Calculated properties

According to ωB97X-D3(BJ), the gas-phase abstraction Ru(acac)2(CO)2 + H → Ru(CH3C(O)CHC(CH2)O)(acac)(CO)2 + H2 (acac: acetylacetonate) has a length of the reacting C–H bond in the first reactant of 1.10 Å, a Mayer bond order of the reacting C-H bond in the first reactant of 0.96, a Ru partial charge in the first reactant (Hirshfeld scheme) of 0.45 e and a Hirshfeld charge of the reaction-site C atom in the first reactant of -0.11 e.

At the ωB97X-D3(BJ) level, gaseous CHFI⁻ (singlet, anion of: fluoroiodomethyl radical) shows a R_C–H of 1.113 Å, a R_C–F of 1.411 Å, a R_C–I of 2.397 Å, a ∠F–C–H of 101 degrees, a ∠F–C–I of 103 degrees and a ∠H–C–I of 91 degrees.

According to ωB97X-D3(BJ), gaseous CHBr3⁺ (doublet, rearranged, cation of: tribromomethane) has a R_C–H of 1.085 Å and a shortest d(C–Br) of 1.860 Å.

According to ωB97X-D3(BJ), gaseous CHI⁻ (doublet, anion of: iodomethylene) has a R_C–H of 1.119 Å, a R_C–I of 2.242 Å and a ∠H–C–I of 95 degrees.

According to ωB97X-D3(BJ), the transition state of the gas-phase abstraction Rh(acac)(cod) + OH → Rh(cyclo[CH2CH2CHCHCH2CHCHCH])(acac) + H2O (doublet path; acac: acetylacetonate, cod: 1,5-cyclooctadiene) has a bond-breaking C···H distance of 1.36 Å, a Mayer bond order (MBO) of the C–H bond being broken of 0.54, a length of the forming O–H bond of 1.27 Å and a Mayer bond order of the developing oxygen–hydrogen bond of 0.41.

At the ωB97X-D3(BJ) level, the gas-phase abstraction Ru(dmbd)(CO)3 + OH → Ru(CH3C(CH2)C(CH2)CH2)(CO)3 + H2O (dmbd: 2,3-dimethylbutadiene) shows a length of the reacting C–H bond in the first reactant of 1.10 Å, a Mayer bond order of the reacting C-H bond in the first reactant of 0.96, a Ru partial charge in the first reactant (Hirshfeld scheme) of 0.29 e and a Hirshfeld charge of the reaction-site C atom in the first reactant of -0.11 e.

At the ωB97X-D3(BJ) level, gaseous CHF3⁺ (doublet, cation of: trifluoromethane) shows a R_C–H of 1.396 Å, a distance from the carbon centre to a ligand fluorine atom of 1.275 Å, an angle F-C-F of 117 degrees and a ∠F–C–H of 100 degrees.

At the ωB97X-D3(BJ) level, the reactant complex of the gas-phase abstraction Ir(EtCp)(cod) + OH → Ir(cyclo[CH2CH2CHCHCH2CHCHCH])(EtCp) + H2O (doublet; cod: 1,5-cyclooctadiene) shows a C–H distance (bond broken in the reaction) of 1.10 Å, a Mayer bond order (MBO) of the C–H bond cleaved during the reaction of 0.94, an O–H distance (bond formed in the reaction) of 2.97 Å and a Mayer bond index of the O-H bond that the reaction creates of 0.00.

According to ωB97X-D3(BJ), the transition state of the gas-phase abstraction Ir(MeCp)(cod) + OH → Ir(cyclo[C(CH2)CHCHCHCH])(cod) + H2O (doublet path; cod: 1,5-cyclooctadiene) has a bond-breaking C···H distance of 1.20 Å, a Mayer bond order (MBO) of the C–H bond being broken of 0.71, a length of the forming O–H bond of 1.35 Å and a Mayer bond order of the developing oxygen–hydrogen bond of 0.34.

According to ωB97X-D3(BJ), the transition state of the gas-phase abstraction Pt(MeCp)(CH3)3 + CH3 → Pt(MeCp)(CH2)(CH3)2 + CH4 (on the doublet potential energy surface) has a bond-breaking C···H distance of 1.31 Å, a Mayer bond order (MBO) of the C–H bond being broken of 0.56, a length of the forming C–H bond of 1.39 Å and a Mayer bond order of the developing carbon–hydrogen bond of 0.49.

According to ωB97X-D3(BJ), the abstraction TS for In(CH3)3(g) + OH(g) → In(CH2)(CH3)2(g) + H2O(g) (on the doublet potential energy surface) has a bond-breaking C···H distance of 1.39 Å, a Mayer bond order (MBO) of the C–H bond being broken of 0.51, a length of the forming O–H bond of 1.26 Å and a Mayer bond order of the developing oxygen–hydrogen bond of 0.44.

According to ωB97X-D3(BJ), the transition state of the gas-phase abstraction Pt(CH3)2(cod) + CH3 → Pt(CH2)(CH3)(cod) + CH4 (doublet path; cod: 1,5-cyclooctadiene) has a bond-breaking C···H distance of 1.29 Å, a Mayer bond order (MBO) of the C–H bond being broken of 0.58, a length of the forming C–H bond of 1.42 Å and a Mayer bond order of the developing carbon–hydrogen bond of 0.46.

According to ωB97X-D3(BJ), the gas-phase oxidative addition Ru(dmbd)(CO)2 + CH4 → RuH(dmbd)(CH3)(CO)2 (dmbd: 2,3-dimethylbutadiene) (remark: a species has a lower, rearranged form; the path may end in a higher isomer of the product) has a separation in the product of the carbon and hydrogen atoms whose bond was cleaved of 3.73 Å, a MBO of the broken C–H bond in the product of 0.02, a Ru-C distance in the product (new bond) of 2.21 Å, a Mayer bond order (MBO) of the newly formed Ru–C bond in the product of 0.83, a Ru-H distance in the product (new bond) of 1.62 Å and a Mayer bond order (MBO) of the newly formed Ru–H bond in the product of 0.73.

At the ωB97X-D3(BJ) level, the transition state of the gas-phase abstraction Ir(acac)(cod) + OH → Ir(cyclo[CH2CH2CHCHCH2CHCHCH])(acac) + H2O (doublet path; acac: acetylacetonate, cod: 1,5-cyclooctadiene) shows a bond-breaking C···H distance of 1.18 Å, a Mayer bond order (MBO) of the C–H bond being broken of 0.74, a length of the forming O–H bond of 1.42 Å and a Mayer bond order of the developing oxygen–hydrogen bond of 0.29.

At the DFT-r2SCAN level, the C-H interstitial pair in Cu in Fm-3m (supercell with 108 lattice sites) shows a C–H separation in the most stable configuration found of 4.38 Å.

According to ωB97X-D3(BJ), the gas-phase abstraction Al(CH3CH(CH3)O)(CH3)2 + CH3 → Al(CH3CH(CH2)O)(CH3)2 + CH4 has a length of the reacting C–H bond in the first reactant of 1.10 Å, a Mayer bond order of the reacting C-H bond in the first reactant of 0.97, an Al partial charge in the first reactant (Hirshfeld scheme) of 0.61 e and a Hirshfeld charge of the reaction-site C atom in the first reactant of -0.12 e.